First-principles data

## PbSrHf₂O₆ (P4/mmm), under 6 GPa
PET-OMAD-S (machine-learned potential) results
volume: 13.4 Å³/atom

## TiAl3-type VPt₃, -3% uniaxial deformation along [001]
DFT-r2SCAN results
length of lattice vector a: 3.907 Å
c-axis lattice parameter: 7.674 Å
mass density: 18.04 g/cc
avg. NN distance r_NN: 2.738 Å
distance from platinum to the closest atom in its first coordination shell: 2.738 Å
maximum first-shell bond length around platinum: 2.762 Å
experiment: unstrained VPt3 (TiAl3 type (DO22), I4/mmm): a = 3.86 Å